DFT-PBE run on BaIn4 (100) surface (I4/mmm), 9.9 Å thick (remark: doubtful: it includes the strain energy of another functional's geometry) finished: specific surface energy = 0.39 J m-2